First-principles data

crystal, space group, theory, result
CdHfF6, Fm-3m, HSE, total magnetic moment per atom 0.00 Bohr magnetons per atom
CdHgNa7, #22, r²SCAN, hyperbolic bandwidth 0.00 eV; chroma in the L*a*b* color space 8; CIE 1976 lightness (L*) 93; red–green coordinate a* 0.00; b* 8; smallest principal plasma frequency ħω_p 4.15 eV
O7STe2, #31, r²SCAN+D4, low-frequency dielectric constant 14.8
HfCu2Si2, I4/mmm, GGA-PBEsol, V/N 13.9 Å^3/atom